Calculated properties

r²SCAN with HSE06 band edges run on CuOSeY in P4/nmm, vanadium at the Cu position finished: zero-phonon transition energy for hole capture by the q = 0 defect = 1.45 eV, reorganization energy for hole capture by the q = 0 defect = 0.56 eV, average vibrational quantum for hole capture by a center of charge 0 = 16 meV, lower-bound estimate of the Huang–Rhys parameter S for hole trapping in charge state 0 = 35.7, classical nonradiative hole-trapping barrier (defect charge 0 before capture) = 0.35 eV, photoluminescence peak energy for radiative recombination of a valence-band hole with the defect in charge state 0 = 0.89 eV
r²SCAN with HSE06 band edges run on potassium magnesium hydride (K₂MgH₄) in I4/mmm, Na at the K position (Na_K), in equilibrium with the phases into which the crystal would decompose finished: formation energy at the VBM for charge state +2 = -1.82 eV, formation energy at the VBM for charge state 0 = 0.35 eV, formation energy at the VBM for charge state -1 = 4.82 eV, formation energy at the VBM for charge state -2 = 10.18 eV
r²SCAN with HSE06 band edges run on calcium scandate in Cmcm, Li at the Ca position (Li_Ca) finished: no-phonon line energy for electron trapping by the defect in charge state 0 = 3.59 eV, Franck–Condon shift for electron capture at charge 0 = 1.20 eV, mean energy of the phonons coupled to electron capture by a center of charge 0 = 57 meV, S (Huang–Rhys, lower bound) for e⁻ capture at q = 0 = 21.2, classical ΔE_b for nonradiative electron capture at charge 0 = 1.20 eV, vertical emission energy for radiative electron capture by the 0 state = 2.39 eV
HSE06 run on CaMg2N2 in P-3m1, S on N's site (remark: further charges may be stable) finished: (+/0) defect level above the top of the valence band = 3.24 eV, (+/0) defect level below the bottom of the conduction band = 0.01 eV
HSE06 run on B₁₂BrCs₃H₁₂ (112̄0) in R3̄m, top layer half a layer of Cs, then 2 H, from the bulk band edges finished: VBM depth below vacuum = 6.0 eV
r²SCAN+rVV10 run on silver plutonium bromide (Ag₃PuBr₈) in R3̄m finished: distance between the nearest silver and bromine atoms = 2.69 Å, distance between the nearest plutonium and bromine atoms = 2.78 Å
r²SCAN with HSE06 band edges run on hafnia in Pca2₁, La at the Hf position (La_Hf) finished: number of unpaired electrons (q = +1) = 0.00, number of unpaired electrons (q = 0) = 1, number of unpaired electrons (q = -1) = 0.00
r²SCAN+U run on bonshtedtite (sodium iron carbonophosphate), (010) surface plane, top layer half a layer of Na, then O finished: change in distance of the outermost Na atoms from the slab midplane on relaxation = -0.11 Å
r2SCAN run on strontium metaniobate in P2₁/c, hole self-trapping finished: self-trapping energy E_ST = 0.84 eV, trap level above the valence band edge = 2.17 eV, distortion energy E_dist = 1.33 eV, activation energy for hopping = 0.43 eV
r²SCAN with HSE06 band edges run on Ge₂N₂O in Cmc2₁, Sb at the Ge position (Sb_Ge) finished: number of unpaired electrons (q = +1) = 0.00, number of unpaired electrons (q = 0) = 1, number of unpaired electrons (q = -1) = 0.00
HSE06 run on Rb2AgNbS4 in Fddd, interstitial S finished: (2+/+) defect level above the top of the valence band = 0.06 eV, (2+/+) defect level below the bottom of the conduction band = 3.07 eV, (+/0) defect level above the top of the valence band = 0.23 eV, (+/0) defect level below the bottom of the conduction band = 2.90 eV
DD-RSH-CAM run on PtO2 in P63mc, Cl on O's site, site 2b at 1/3 2/3 0.39 finished: (+/0) defect level above the top of the valence band = 2.22 eV, (+/0) defect level below the bottom of the conduction band = 1.36 eV, (0/−) defect level above the top of the valence band = 3.51 eV, (0/−) defect level below the bottom of the conduction band = 0.06 eV